Calculated properties

## rutile TiO₂ with 1 Ti replaced by Bi and 1 O by F in a supercell of 8 formula units, lowest-energy configuration found, relaxed to zero stress, space group Cm, parent rutile axes with a ≤ b
DFT-LDA results
remark: the same calculation in PBEsol on the r2SCAN+rVV10 structure missed its lab check
optical permittivity along a: 6.53
optical permittivity along b: 6.53
optical permittivity along c: 7.76

## NaCl-type MgO with 1 Be substituted for Mg per 16 formula units, R3m film in (001) orientation, strained 0% along both in-plane directions, a ≤ b in the pseudocubic basis
DFT (PBEsol) results
remark: the same calculation in PBEsol on the r2SCAN+rVV10 structure missed its lab check
optical permittivity along a: 3.20
optical permittivity along b: 3.20
optical permittivity along c: 3.20